DFT results

DFT-r2SCAN predicts that an O atom (bonded to 1 In and 3 Zn at 1.87 to 2.16 Å) in amorphous indium gallium zinc oxide with an atomic ratio of In:Ga:Zn = 1:1:2 (defect-free, quenched sample 7) (remark: such values missed their lab check; a learned potential made the glass) has a quadrupole coupling C_Q of ¹⁷O of 2.07 MHz and a field-gradient asymmetry η of 0.60.
LAK on r2SCAN geometries predicts that an O atom (bonded to 1 In, 1 Ga and 2 Zn; 3.32 Å from the defect) at an O vacancy holding one H (charge +1; as H on metal; the missing O was bonded to 4 Zn; nearest metals Zn at 1.9 Å, Zn at 1.9 Å, Zn at 1.9 Å, Zn at 2.2 Å and Ga at 3.4 Å) in amorphous indium gallium zinc oxide with an atomic ratio of In:Ga:Zn = 5:1:6 (remark: such values missed their lab check; a learned potential made the glass) has a quadrupole coupling C_Q of ¹⁷O of 2.20 MHz.
HSE06 on r2SCAN geometries gives an O atom (bonded to 1 In and 2 Ga at 1.84 to 2.10 Å) (the higher in coupling of 2 such) in amorphous indium gallium zinc oxide with an atomic ratio of In:Ga:Zn = 2:3:1 (defect-free, quenched sample 4) (remark: such values missed their lab check; a learned potential made the glass) a quadrupole coupling C_Q of ¹⁷O of 4.79 MHz.
DFT-r2SCAN predicts that an O atom (bonded to 2 In and 1 Zn at 1.93 to 2.12 Å) in amorphous In-Zn oxide (In:Zn = 1:3) (defect-free, quenched sample 5) (remark: such values missed their lab check; a learned potential made the glass) has a quadrupole coupling C_Q of ¹⁷O of 4.67 MHz and a field-gradient asymmetry η of 0.21.